DFT results

Task: estimate the r2SCAN+rVV10 result for an O atom (bonded to H and C, and to Hf of the surface) of intact adsorbed MeOH on hydroxylated monoclinic HfO2(-111) slab carrying 2.3 terminal OH groups, 2.3 bridging OH groups and 2.3 H2O molecules per square nanometer of surface (areal coverage of 0.76 per square nanometer).
Answer: bond length d(O-H) 0.98 Å, bond length d(O-C) 1.43 Å, adsorbate–substrate bond distance d(O–Hf) 2.31 Å and vertical position with respect to the top non-H surface atom prior to adsorption 0.3 Å

Task: estimate the transition-state theory on r2SCAN+rVV10 result for the etch step (*Si)GeF3 + HF(g) → *SiH + GeF4(g) (HF breaking the last Ge-Si back bond; once the site has reacted with 2 F2) on Si0.5Ge0.5(100)-(2×1), with one F on each dimer atom (at the Ge that starts bonded to F at 1.70, F at 1.76, F at 1.76, F at 2.27 and Si at 2.37 Å, whose 2.37 Å bond breaks, 1.22 nm² cell) (remark: this method missed its lab check on barriers; one random arrangement of the alloy).
Answer: log₁₀ of the barrier-crossing rate (s⁻¹ per free site) from the gas phase at 25 °C and 1 Torr -21.6, log₁₀ of the barrier-crossing rate (s⁻¹ per free site) from the gas phase at 250 °C and 1 Torr -11.3, log₁₀ of the barrier-crossing rate (s⁻¹ per free site) from the gas phase at 600 °C and 1 Torr -5.7, log10 of the rate constant in s⁻¹ for passage from the adsorbed state through the TS at 25 °C -17.9, log10 of the rate constant in s⁻¹ for passage from the adsorbed state through the TS at 250 °C -5.0 and log10 of the rate constant in s⁻¹ for passage from the adsorbed state through the TS at 600 °C 2.0

Task: estimate the rev-vdW-DF2 result for an ordered monolayer of the thiol C4H10S (R-SH → RS* + ½ H2, R = butyl) on bare CoSi2(111), ending in a Si-Co-Si trilayer (3.28 molecules/nm², 2 per cell) (remark: this kind of calculation missed its lab check; such changes were mostly too negative).
Answer: work function shift relative to the uncoated surface -1.52 eV

Task: estimate the r2SCAN on r2SCAN+rVV10 geometries result for a Ti atom (bonded to 4 Br, and to 4 Ir of the surface) of intact adsorbed TiBr4 on bare Ir(111) slab (areal coverage of 0.98 per square nanometer).
Answer: Bader effective charge of titanium in the ground state 1.70 e, final-state partial charge on Ti from Bader analysis, including the charge of the core hole 1.34 e and number of electrons gained by the adsorbate on core-hole formation from Bader analysis, which overestimates the charge transfer 1.16

Q: What does r2SCAN meta-GGA give for C on Si's site next to P on Si's site in 4H-SiC [P63mc] (4H polytype, charge -1, C1 symmetry, atom: the defect's P, with 4 C as neighbours) (remark: further local modes may be missing)?
A: The on-site force constant along the stiffest axis (all other atoms fixed) is 38.3 eV/Å², the self-force constant along the middle principal axis with the rest of the lattice frozen is 29.2 eV/Å² and the lowest eigenvalue of the single-atom Hessian (all other atoms frozen) is 27.6 eV/Å².

Q: What does HSE06 hybrid DFT give for a substitutional Ni impurity at the Zr site in monoclinic zirconium oxide (charge -1, spin 1/2, about C1 symmetry, nucleus: Ni with 6 O at 1.86 to 2.19 Å, part of the defect and with the most spin) (remark: transition-metal guests' couplings missed their lab check; much of the isotropic part may be the PAW potential's error; the orbital term is left out, and may be large)?
A: The ⁶¹Ni isotropic hyperfine coupling constant a_iso is 35.7 MHz.

Task: estimate the PBE0-D3(BJ) on r2SCAN+rVV10 geometries result for the reaction Si-O + HF → Si-F + H-O of one molecule with one Si-O bond in La2Si2O7 (amorphous) (at a representative 1.61 Å Si–O bond, attacked Si coordinated by 4 O, leaving O by 1 Si and 3 La at 94°, 96° and 145° to the bond) (remark: barely checked against measurements; a learned potential made the glass; other bonds change too; probably about 0.2 eV too low, to judge by coupled cluster on molecules; the search is unsure in glasses with a metal; includes the molecule's move from another atom, where it may react more easily; the attacked bond doesn't fully break).
Answer: barrier height from the molecule's lowest-energy configuration adjacent to the bond 1.27 eV

Task: estimate the r2SCAN+rVV10 result for the band of the symmetric C-H stretch of CH2 bonded to C and Mo (one mode per cell) at the reacting site after the step O-MoCl4* + AlEt3 → O-MoEtCl3* + AlEt2Cl (earlier: MoCl5 binds at O-H and loses Cl as HCl) on α-cristobalite SiO2(101) surface with 4.9 single silanol groups per nm² (simulation cell of 1.6 nm²) (remark: not checked against measurements; the product may have lower forms).
Answer: infrared intensity per cell for polarization perpendicular to the surface 2.2 km/mol

Task: estimate the rev-vdW-DF2 result for the sublimation 1/2 Mn2(C4H14NSi2)4(s) → MnC8H28N2Si4(g) (C4H14NSi2 has SMILES C[SiH](C)[N-][SiH](C)C) (molecular crystal, space group P-1, 1 formula unit per primitive cell) (remark: this method missed its lab check on differences between like compounds; the crystal's bond lengths may be wrong, to judge by measurements; this functional's sublimation energies depend on the pseudopotentials).
Answer: molar sublimation enthalpy Δ_subH_m(298 K) 177.2 kJ/mol

Task: estimate the r2SCAN with half a core hole result for an O atom (neighbours Ga at 1.84 Å (which has 4 O), Ga at 1.92 Å (5 O), Ga at 1.97 Å (5 O)) in amorphous Ga-Zn mixed oxide with a molar Ga-to-Zn ratio of 5:1 (defect-free melt-quenched model 3, after rearrangement to a lower-energy configuration, 1 eV broadening, energies calibrated against the measured peak of ZnO) (remark: such values missed their lab check; a learned potential made the glass).
Answer: rising-edge energy at 0.25 Mb in the O K-edge absorption spectrum 533.02 eV, center of mass of the O K-edge XAS spectrum between 528 and 548 eV 539.29 eV and photon energy at the only peak of the oxygen K-edge X-ray absorption spectrum 535.6 eV

Q: What does RPBE//rev-vdW-DF2 give for the reaction Ni(dmap)2* → Ni(CH3N(CH3)CH2C(CH3)O)(dmap)* + H* on Ni/Si-terminated NiSi(111) precovered with 2.6 N(CH3)2 per nm² (1.54 nm² cell, dmap: 1-dimethylamino-2-propoxide) (remark: the layer rearranges into a higher form than its reference, and a lower one may exist; a lower path, on which other bonds change too, may exist; any barrier to entering the layer is left out)?
A: The ETS relative to the gas-phase reactant is 2.94 eV.

Task: estimate the rev-vdW-DF2//r2SCAN+rVV10 result for the reaction ZrCl3* + F* → Zr vacancy + ZrFCl3(g) at a top Zr atom (originally bonded to 6 F; already out on the surface, 6.4 Å from its lattice site) on fluorinated m-ZrO2(-111) with 18.0 F/nm² (1.33 nm² cell of a rebuilt version of the surface) (remark: not checked against measurements; the surface has many rebuilt forms, and lower ones may exist; the surface is metastable, as it has a lower form).
Answer: energy required for desorption of the etch product 1.90 eV

Q: What does HSE06 ΔSCF on r2SCAN+rVV10 geometries give for an Al atom (bonded to C and 2 Cl, and to O of the surface) of intact adsorbed AlMeCl2 on Si(100)-(2×1), with one OH and one H on each dimer, and every OH on the same side of the row (coverage 0.85 per nm²) (remark: its lab check passed, but had no case like this; the surface is metastable, as it has a lower form; its calibration, in a metal, may not carry over)?
A: The EB(Al 2p3/2) (adsorbate-free surface E_vac = 0, calibrated to one experimental line) is 78.83 eV.

Task: estimate the PBE0-D3(BJ)//ωB97X-D3(BJ) result for the gas-phase ligand exchange MoO2(acac)2 + BH3 → MoH(O)2(acac) + BH2OC(CH3)(CHC(CH3)(O)) (acac: acetylacetonate) (remark: not checked against measurements).
Answer: 298 K enthalpy of the transition structure for elementary step 2 of 2 on the singlet PES relative to infinitely separated reactants -9.8 kJ/mol

Task: estimate the PBEsol ΔSCF on r2SCAN+rVV10 geometries result for a surface Ti atom (bonded to 3 N, and to F of the adsorbate; 0.7 Å above the adsorbate-free surface's top heavy atom) beside adsorbed atomic F on TiN(111) with NH adsorbed at 100% of the lattice positions that the next N atoms would occupy (areal coverage of 1.08 per square nanometer) (remark: its lab check passed, but had no case like this; an idealized termination; a bond of the surface opens).
Answer: Ti 2p3/2 BE shift from the substrate signal 0.93 eV

Q: What does PBEsol ΔSCF on r2SCAN+rVV10 geometries give for a Zn atom (in C2H5Zn; bonded to C, and to 3 Pd of the surface) of the adsorbed product of the step ZnEt2 → ZnEt* + Et* on bare Pd(111) slab (areal coverage of 0.95 per square nanometer) (remark: not checked against measurements; the product may have lower forms)?
A: The work-function-corrected Zn 2p3/2 core-level shift relative to Zn bonded to 2 C in gaseous ZnEt2 (adsorbate-free surface Φ added) is -2.25 eV.

Task: estimate the r2SCAN meta-GGA result for the 96 O atoms in amorphous Ga-Zn mixed oxide with a molar Ga-to-Zn ratio of 2:1 (melt-quench model no. 7, without defects) (remark: not checked against measurements; a learned potential made the glass).
Answer: standard deviation of the initial-state O 1s core-level shift across atoms 0.48 eV, minimum initial-state O 1s binding energy shift relative to the mean -1.38 eV and largest upward shift of the O 1s core-level binding energy from its site-averaged value (initial-state model) 1.20 eV

Task: estimate the r2SCAN meta-GGA result for metallic rhodium (Rh) [Fm-3m, no. 225] ([110] compression with full transverse and shear relaxation).
Answer: lowest phonon frequency at 8% compressive strain (small-supercell wavevectors, translational modes excluded, negative if imaginary) 2.71 THz and lowest phonon frequency at 10% compressive strain (small-supercell wavevectors, translational modes excluded, negative if imaginary) 1.60 THz

Task: estimate the RPBE//rev-vdW-DF2 result for the reaction HCl* + O* → OH* + Cl* on Ru(0001) precovered with 9.8 O per nm² (1.02 nm² cell).
Answer: activation energy Ea (reference: reactants adsorbed separately) 0.15 eV and reverse reaction barrier with respect to separately adsorbed products 0.68 eV

Task: estimate the HSE06 on r2SCAN geometries result for an O atom (bonded to 2 In and 2 Ga; 3.78 Å from the defect) at an O vacancy holding two H (charge 0; as two H on metals; the missing O was bonded to 4 In; nearest metals In at 2.2 Å, In at 2.2 Å, In at 2.3 Å, In at 2.4 Å and Ga at 3.7 Å) in amorphous In-Ga mixed oxide with a molar In-to-Ga ratio of 2:1 (remark: such values missed their lab check; a learned potential made the glass).
Answer: ¹⁷O quadrupolar coupling constant C_Q 3.62 MHz

Q: What does r2SCAN+rVV10 give for monoclinic (P21/c) HfO2 with N on 3.12% of the anion sites and H on 3.12% of the anion sites (stress-free, Hf32O60N2H2 cell)?
A: The average AIM (Bader) charge of Hf is 2.70 e, the average AIM (Bader) charge of O is -1.36 e, the average AIM (Bader) charge of N is -1.77 e and the average AIM (Bader) charge of H is -0.63 e.

Q: What does HSE06 on r2SCAN geometries give for an O atom (bonded to 2 Ga and 2 Zn; to 2 Ga and 1 Zn without the defect; 3.07 Å from the defect) at an O vacancy with one H 4.2 Å away (charge -1; as H on metal; the missing O was bonded to 1 In and 3 Zn; the metals nearest to the vacant site are Ga at 1.5 Å, In at 1.8 Å, Zn at 2.5 Å, Zn at 2.6 Å and Zn at 3.3 Å) in non-crystalline In–Ga–Zn oxide with [In]:[Ga]:[Zn] = 1:1:4 (remark: such values missed their lab check; a learned potential made the glass; metals trap two of the electrons, and in HSE06 such forms are almost never as stable as charge +1)?
A: The ¹⁷O quadrupolar coupling constant C_Q is -3.09 MHz.

Q: What does r2SCAN meta-GGA give for a complex of a substitutional Zn impurity at the Al site and a N vacancy in aluminum nitride (AlN) (overall spin moment 0 μB when the defect charge is +2, 1 μB when it is +1) (remark: such barriers missed their lab check, and real ones can be far lower)?
A: The Marcus electron-capture barrier, q = +2 is 2.09 eV, the classical barrier for hole capture at charge state +1 (configuration-coordinate diagram) is 0.03 eV and the Marcus hole-capture barrier, q = +1 is 0.03 eV.

Q: What does LAK on r2SCAN geometries give for heavily N-doped Si3Ge (P-4m2) with 0.521% substitution on the Si sublattice (1.9×10²⁰ cm⁻³) (ordered alloy, neutral dopants repeated periodically, site with 4 Si neighbors, r2SCAN lattice constants of the undoped host, site symmetry m (Cs), SOC neglected) (remark: not checked against measurements)?
A: The conduction valley energy at k = 0.33·Z (from Γ) relative to the CBM in the undoped host is 0.156 eV.